Simulation summary

According to HLE16, an InAl4P4As(11-20) slab (space group R3m) (thickness t = 5.9 Å) has an ionization potential (IP) of 6.66 eV.
At the HSE06 hybrid DFT level, a Sn2GeSi(010) slab (space group Ama2) (12.1 Å film with H-terminated surfaces) shows an ionization potential (IP) of 4.59 eV.
According to r²SCAN+D3(BJ), a sheet of CuC4N2H4Cl2 (space group C2/m) (3 layers) has an ionization potential (IP) of 5.89 eV.
According to DFT (PBEsol), a (101) slab of powellite (CaMoO4) (thickness t = 14.2 Å) has an ionization potential (IP) of 6.19 eV.